DFT results

1. amorphous SiO$_{2}$ with 4.1 OH/nm², reaction O-[C3H9Si]* + Hf(NO3)4 → O-Hf(NO3)3* + [C3H9Si]NO3 at a full inhibitor layer of (dimethylamino)trimethylsilane (bound by SiMe3(NMe2) + H* → SiC3H9* + C2H7N; 2.8 per nm²), less one molecule per cell,, cell footprint 1.45 nm²: HSE06-D3(BJ)//r²SCAN+rVV10 (remark: not checked against measurements; one patch of a glass that a learned potential made; the slab has a lower form) energy of the transition state with respect to the separated reactants 1.26 eV, E$_{a}$ from the adsorbed state 2.09 eV, reaction energy to the adsorbed products, relative to the separated reactants -0.18 eV, overall energy change of reaction from isolated reactants to isolated products -0.04 eV